Task: estimate the PBEsol result for SrPtO3 [Cmcm] (remark: doubtful).
Answer: directional harmonic mean hole mass ⟨1/mh*⟩⁻¹ 1.753 m0